Computed values

The reaction O-H* + Hf(MeCp)2Me(OMe) → O-Hf(MeCp)2Me* + MeOH (Hf(MeCp)2Me(OMe) = methoxo(methyl)bis(methylcyclopentadienyl)hafnium) on methylated amorphous SiO2 (a model of SiOCH), with 2.8 Si-CH3 and 1.4 OH per nm² (1.45 nm² cell, gas at 10 Pa) was studied in transition-state theory on rev-vdW-DF2//r2SCAN+rVV10 (remark: this method missed its lab check on sticking probabilities; one patch of a glass that a learned potential made; the slab may have a lower form), where its log10 of the net rate per site in s⁻¹, ignoring competing reactions (150 °C) equals 0.5, its log10 of the net rate per site in s⁻¹, ignoring competing reactions (250 °C) equals -0.4, its log10 of the net rate per site in s⁻¹, ignoring competing reactions (350 °C) equals -1.1 and its log10 of the net rate per site in s⁻¹, ignoring competing reactions (450 °C) equals -1.5.
The reaction [C6H5O]* + MoO2Cl2 → Cl* + [C6H5O]MoO2Cl at a full inhibitor layer of phenol (bound by phenol + OH* → C6H5O* + H2O; 3.6 per nm²), less one molecule per cell, on amorphous Al2O3 with 7.2 OH per nm² (1.11 nm² cell, gas at 10 Pa) was studied in transition-state theory on HSE06-D3(BJ)//r2SCAN+rVV10 (remark: not checked against measurements; from a constrained structure, not a true saddle; one patch of a glass that a learned potential made; the slab has a lower form; the top may be a constrained point on the way into the layer; with estimated vibrations), where its log10 of the net rate per site in s⁻¹, ignoring competing reactions (250 °C) equals -0.3, its log10 of the net rate per site in s⁻¹, ignoring competing reactions (400 °C) equals 0.1 and its log10 of the net rate per site in s⁻¹, ignoring competing reactions (550 °C) equals 0.0.
The reaction SiH2(NEt2)2 → C8H21N2Si* + H* (by C-H scission; SiH2(NEt2)2 = bis(diethylamino)silane) at a full inhibitor layer of butanethiol (bound by BuSH → C4H9S* + ½ H2; 5.9 per nm²), less one molecule per cell, on clean Mo(110) surface (1.54 nm² supercell, gas pressure 10 Pa) was studied in transition-state theory on r2SCAN+rVV10 (remark: not checked against measurements; an unconfirmed saddle; assumes that the H is carried off; with estimated vibrations), where its log10 of the net rate per site in s⁻¹, ignoring competing reactions (150 °C) equals -14.7, its log10 of the net rate per site in s⁻¹, ignoring competing reactions (250 °C) equals -12.5 and its log10 of the net rate per site in s⁻¹, ignoring competing reactions (350 °C) equals -11.0.
The reaction [CH3O3S]* + Ru(tmm)(CO)3 → [CH3O3S]Ru(tmm)(CO)2* + CO (Ru(tmm)(CO)3 = tricarbonyl(trimethylenemethane)ruthenium) at a full inhibitor layer of methanesulfonic acid (bound by MeSO3H → CH3SO3* + ½ H2; 5.7 per nm²), less one molecule per cell, on clean Ru(0001) surface (1.57 nm² supercell, gas pressure 10 Pa) was studied in transition-state theory on rev-vdW-DF2//r2SCAN+rVV10 (remark: not checked against measurements; with estimated vibrations), where its log10 of the net rate per site in s⁻¹, ignoring competing reactions (150 °C) equals -12.4, its log10 of the net rate per site in s⁻¹, ignoring competing reactions (250 °C) equals -10.3 and its log10 of the net rate per site in s⁻¹, ignoring competing reactions (350 °C) equals -8.8.
The reaction MoCp2H2 → MoH(C5H5)2* + H* (MoCp2H2 = bis(cyclopentadienyl)dihydridomolybdenum) at a full inhibitor layer of bis(dimethylamino)dimethylsilane (bound by SiMe2(NMe2)2 → SiC4H12N* + C2H6N*; 1.3 per nm²), less one molecule per cell, on clean W(110) surface (1.48 nm² supercell, gas pressure 10 Pa) was studied in transition-state theory on r2SCAN+rVV10 (remark: not checked against measurements; assumes that the H is carried off; with estimated vibrations), where its log10 of the net rate per site in s⁻¹, ignoring competing reactions (150 °C) equals 4.2, its log10 of the net rate per site in s⁻¹, ignoring competing reactions (250 °C) equals 4.2 and its log10 of the net rate per site in s⁻¹, ignoring competing reactions (350 °C) equals 4.1.
The reaction HfCl4 → HfCl3* + Cl* at a full inhibitor layer of ethanol (bound by EtOH + OH* → C2H5O* + H2O; 5.9 per nm²), less one molecule per cell, on amorphous HfO₂ with 6.7 OH/nm² (1.19 nm² supercell, gas pressure 10 Pa) was studied in transition-state theory on r2SCAN+rVV10 (remark: not checked against measurements; one patch of a glass that a learned potential made; the product can fall back, so it assumes a further step that takes 1 s; the top may be a constrained point on the way into the layer; with estimated vibrations), where its log10 of the net rate per site in s⁻¹, ignoring competing reactions (150 °C) equals -2.9, its log10 of the net rate per site in s⁻¹, ignoring competing reactions (250 °C) equals -4.9 and its log10 of the net rate per site in s⁻¹, ignoring competing reactions (350 °C) equals -6.3.
Within transition-state theory on r2SCAN+rVV10, the reaction Ge-H* + SiH3Cl → Ge-SiH3* + HCl on Ge(100)-(2×1), with one H on each dimer atom (1.28 nm² cell, gas at 10 Pa) (remark: this method missed its lab check on sticking probabilities; with estimated vibrations) is found to have a log10 of the net rate per site in s⁻¹, ignoring competing reactions (150 °C) of -15.5, a log10 of the net rate per site in s⁻¹, ignoring competing reactions (250 °C) of -12.2, a log10 of the net rate per site in s⁻¹, ignoring competing reactions (350 °C) of -9.9 and a log10 of the net rate per site in s⁻¹, ignoring competing reactions (450 °C) of -8.2.
Within transition-state theory on ωB97M-V//r2SCAN+rVV10, the reaction NH2* + FC6H4NH2 → C6H5FN* + NH3 on a-Si₃N₄ with an areal density of 4.3 per nm² for NH₂ and 4.3 per nm² for NH (1.16 nm² supercell, gas pressure 10 Pa) (remark: r2SCAN+rVV10 missed its lab check on sticking probabilities; its edge-sharing tetrahedra may be unusually reactive; one patch of a glass that a learned potential made; the adsorbed and transition states count from slightly different forms of the surface; the slab has a lower form; with estimated vibrations) is found to have a log10 of the net rate per site in s⁻¹, ignoring competing reactions (150 °C) of -14.0, a log10 of the net rate per site in s⁻¹, ignoring competing reactions (250 °C) of -11.6, a log10 of the net rate per site in s⁻¹, ignoring competing reactions (350 °C) of -10.0 and a log10 of the net rate per site in s⁻¹, ignoring competing reactions (450 °C) of -8.8.
Within transition-state theory on rev-vdW-DF2//r2SCAN+rVV10, the reaction Mo(cht)(CO)3 → C10H7MoO3* + H* (by C-H scission, on the surface's metal atoms; Mo(cht)(CO)3 = tricarbonyl(cycloheptatriene)molybdenum) at a full inhibitor layer of acetic acid (bound by AcOH → C2H3O2* + ½ H2; 5.6 per nm²), less one molecule per cell, on bare TiN(100) slab (1.78 nm² supercell, gas pressure 10 Pa) (remark: not checked against measurements; assumes that the H is carried off; with estimated vibrations) is found to have a log10 of the net rate per site in s⁻¹, ignoring competing reactions (150 °C) of -21.7, a log10 of the net rate per site in s⁻¹, ignoring competing reactions (250 °C) of -18.1 and a log10 of the net rate per site in s⁻¹, ignoring competing reactions (350 °C) of -15.7.
Within transition-state theory on optB88-vdW//r2SCAN+rVV10, the reaction MoO2Cl2 → MoOCl2* + O* at a full inhibitor layer of ethanol (bound by EtOH → C2H5O* + ½ H2; 5.4 per nm²), less one molecule per cell, on clean Co(0001) surface (1.47 nm² supercell, gas pressure 10 Pa) (remark: not checked against measurements; its electronic state is in doubt; no saddle was found; the product can fall back, so it assumes a further step that takes 1 s; the products lie above the transition state; the reference layer relaxed to a lower form; with estimated vibrations) is found to have a log10 of the net rate per site in s⁻¹, ignoring competing reactions (250 °C) of -11.8, a log10 of the net rate per site in s⁻¹, ignoring competing reactions (400 °C) of -9.2 and a log10 of the net rate per site in s⁻¹, ignoring competing reactions (550 °C) of -8.8.